When the (100) surface of AgVF6 (C2/m) (3.9 Å film) is calculated with HSE06, the calculated direct gap E$_{g}$,dir is 2.235 eV. When InPdSr (Pnma, #62) is calculated with r2SCAN, the N(E) within ~0.4 eV of E$_{F}$ is 0.499 states/eV per atom. When the (100) surface of LaIr2B2C (I4/mmm) (9.6 Å film) is calculated with PBEsol, the vacuum work function is 4.22 eV. We ran r²SCAN+SOC on Ir$_{Zn}^{0}$ in ZnCuIrSr (R3m, #160) (32-atom supercell) and found that its N(E) within ~0.4 eV of E$_{F}$ is 0.471 states/eV per atom. When Pt$_{Cu}$ in Zn$_{3}$Cu$_{2}$Y (P6/mmm, #191) (on 1 of 12 sublattice sites) is calculated with HSE06, the ΔE$_{sub}$ is -1.66 eV. When the (110) surface of RuPt (P4/nmm) (3.8 Å film) is calculated with r2SCAN, the N(E) within ~0.2 eV of E$_{F}$ is 1.386 states/eV per atom. When the (100) surface of HfCrN (P4/nmm) (9.3 Å film) is calculated with r2SCAN (remark: doubtful), the vacuum work function is 3.98 eV. When a Si$_{2}$CGe(010) slab (C2/m, #12) (5.3 Å thin film) is calculated with PBEsol, the mean nearest-neighbor separation is 1.929 Å, the slab thickness between the outermost nuclei is 4.495 Å and the minimum distance between any two atoms is 1.339 Å. When a MnSrSb$_{2}$(100) slab (P4/nmm, #129) (4.4 Å thin film) is calculated with HSE06 (remark: not the ground state), the N(E) within ~0.2 eV of E$_{F}$ is 0.188 states/eV per atom, the spin polarization around the Fermi energy is -48.64 % and the maximum atom-resolved spin moment is 4.421 μ_B. We ran HSE06 on Ru$_{Ta}$ (13-fold site) in Ta$_{2}$Se (P4/nmm, #129) (on 1 of 16 sublattice sites) and found that its N(E) within ~0.4 eV of E$_{F}$ is 0.441 states/eV per atom. When V12AlSn3 (Fm-3) is calculated with HSE06, the N(E) within ~0.4 eV of E$_{F}$ is 0.826 states/eV per atom, the maximum phonon frequency at Γ (simulation cell) is 402.9 1/cm and the formation energy referenced to the Pm-3n phases of V$_{3}$Sn and V$_{3}$Al is -0.527 meV per atom. We ran PBEsol on Pd$_{Ge}^{0}$ (site 2 of 3) in RhPd$_{3}$Y$_{2}$Ge$_{4}$ (P-4m2, #115) (40-atom supercell) and found that its N(E) within ~0.4 eV of E$_{F}$ is 0.504 states/eV per atom. When a two-dimensional crystal of SiSSe (P2$_{1}$/c, #14) (3 monolayers) is calculated with LDA (remark: doubtful: the cell may not be fully relaxed), the electron affinity is 3.42 eV. We ran PBEsol on a (100) thin film of SnInZn$_{2}$Ba (~9 Å thick, indexed on the ordered crystal's axes, outermost In replaced by Ga) and found that its mean nearest-neighbor separation is 2.834 Å, its thickness t measured between outermost atomic centres is 7.241 Å and its nearest-neighbor distance between a substituted site and the rest of the film is 2.590 Å. When the (100) surface of Ti2RuB2 (P4/mbm) (5.8 Å film) is calculated with HISS, the vacuum work function is 3.78 eV. We ran HSE06 on a TiRbSe$_{2}$(001) slab (C2/c, #15) (5.5 Å thin film) and found that its magnetization M is 0.25 Bohr magnetons per atom.